Calculated properties

With r2SCAN+rVV10, we obtain for CrTiTe₄ (C2/m) a partial DOS of Cr 3d states at E_F per eV and Cr atom of 0.26, a partial DOS of Ti 3d states at E_F per eV and Ti atom of 0.39, a partial DOS of Te 5s states at E_F per eV and Te atom of 0.007 and a partial DOS of Te 5p states at E_F per eV and Te atom of 0.34.
With r2SCAN, we obtain for Ir₆ZnGa₅ (Immm) a partial DOS of Ir 5d states at E_F per eV and Ir atom of 0.19, a partial DOS of Zn 3d states at E_F per eV and Zn atom of 0.007, a partial DOS of Ga 4s states at E_F per eV and Ga atom of 0.033 and a partial DOS of Ga 4p states at E_F per eV and Ga atom of 0.054.
With r2SCAN, we obtain for Sc₄Ir₂PdGa (R3̄m) a partial DOS of Sc 3d states at E_F per eV and Sc atom of 0.42, a partial DOS of Ir 5d states at E_F per eV and Ir atom of 0.43, a partial DOS of Pd 4d states at E_F per eV and Pd atom of 0.39, a partial DOS of Ga 4s states at E_F per eV and Ga atom of 0.086 and a partial DOS of Ga 4p states at E_F per eV and Ga atom of 0.45.
With r2SCAN, we obtain for WCo5Pt6 (Cmmm) a partial DOS of W 5d states at E_F per eV and W atom of 0.42, a partial DOS of Co 3d states at E_F per eV and Co atom of 0.70 and a partial DOS of Pt 5d states at E_F per eV and Pt atom of 0.28.
With r2SCAN, we obtain for WMnPt₂ (P4/mmm) a partial DOS of W 5d states at E_F per eV and W atom of 0.91, a partial DOS of Mn 3d states at E_F per eV and Mn atom of 0.39 and a partial DOS of Pt 5d states at E_F per eV and Pt atom of 0.33.
Calculations on Ho₃Cu₄Sn₄ (Immm) with r2SCAN yield a partial DOS of Ho 5d states at E_F per eV and Ho atom of 0.34, a partial DOS of Cu 3d states at E_F per eV and Cu atom of 0.062, a partial DOS of Sn 5s states at E_F per eV and Sn atom of 0.011 and a partial DOS of Sn 5p states at E_F per eV and Sn atom of 0.16.
With r2SCAN, we obtain for Pd8AgGa2 (C2/m) a partial DOS of Pd 4d states at E_F per eV and Pd atom of 0.44, a partial DOS of Ag 4d states at E_F per eV and Ag atom of 0.067, a partial DOS of Ga 4s states at E_F per eV and Ga atom of 0.071 and a partial DOS of Ga 4p states at E_F per eV and Ga atom of 0.30.
Calculations on Ba2MnScO6 (Fm-3m) with r2SCAN+U yield a partial DOS of Ba 5d states at E_F per eV and Ba atom of 0.039, a partial DOS of Mn 3d states at E_F per eV and Mn atom of 0.017, a partial DOS of Sc 3d states at E_F per eV and Sc atom of 0.022 and a partial DOS of O 2p states at E_F per eV and O atom of 0.62.